{"formula": "InAsO₄ (indium arsenate)", "sg": "P3₁21", "xc": "SevenNet-0+D3(BJ) (machine-learned potential)", "shear modulus (Hill average) [GPa]": 8.19, "Young's modulus (Hill average) [GPa]": 21.90, "elastic constant C11 [GPa]": 28.67, "elastic constant C12 [GPa]": 16.05, "elastic constant C13 [GPa]": 14.08, "elastic constant C33 [GPa]": 65.46}
{"formula": "Cs₂AgBiBr₆ (cesium silver bismuth bromide)", "sg": "I4/mmm", "xc": "PBEsol", "volume [Å³ per atom]": 35.1}
{"formula": "LaNbO₄ (lanthanum niobate)", "sg": "P4̄m2", "xc": "PBE", "hole mass (harmonic mean over directions) [m_e]": 6.668}
{"formula": "Fe₃Co₂Pd intermetallic", "sg": "P4/mmm", "xc": "PBE", "volume [Å³ per atom]": 12.3}